{"formula": "TlTeS", "sg": "P21/c", "xc": "revTPSS", "electronic density of states near the Fermi level (within about 0.4 eV) [states/eV per atom]": 0.272}
{"formula": "GaCuMn2", "sg": "F-43m, #216", "xc": "PET-OMat-S (machine-learned potential)", "c11 [GPa]": 110.1, "c12 [GPa]": 112.0, "c44 [GPa]": 81.35}